First-principles data

Compound; Space group; Functional; Volume [Å³ per atom]
Sr8SbAs3; Amm2; DFT (PBEsol); 32.7